Computed values

Q: What does r2SCAN+rVV10 give for the reaction O-H* + [Cu(iPr-amd)]2 → O-Cu2(iPr-amd)* + HiPr-amd (first ligand exchange; iPr-amd = N,N'-diisopropylacetamidinato) on hydroxylated α-Al2O3(0001) with 15.3 bridging OH/nm² (1.37 nm² slab cell)?
A: The d(H–N) at the TS (bond formed) is 1.08 Å, the d(Cu–O) at the TS (bond formed) is 2.44 Å, the d(O–H) at the TS (bond cleaved) is 1.71 Å, the TS bond length r(Cu–N), shortest of 3 bonds broken in the reaction is 1.89 Å, the length of the longest of 3 scissile Cu–N bonds in the TS geometry is 3.12 Å and the lower bound on the imaginary vibrational wavenumber of the transition state is 83 cm⁻¹.

Task: estimate the r2SCAN+rVV10 result for the reaction O-H* + Sn(iPr)(NMe2)3 → O-Sn(iPr)(NMe2)2* + HNMe2 (first ligand exchange) on hydroxylated rutile SnO2(110) with 4.7 terminal and 4.7 bridging OH groups per nm² (1.29 nm² slab cell) (remark: sensitive to the slab's thickness).
Answer: d(H–N) at the TS (bond formed) 1.59 Å, d(Sn–O) at the TS (bond formed) 3.48 Å, d(O–H) at the TS (bond cleaved) 1.04 Å, d(Sn–N) at the TS (bond cleaved) 2.10 Å and lower bound on the imaginary vibrational wavenumber of the transition state 755 cm⁻¹